Calculated properties

Formula	Space group	Theory	λep (minority spin)	Electron–phonon transport coupling constant λtr for minority-spin carriers
Co2Pt3	I4/mmm	PBEsol	0.47	0.55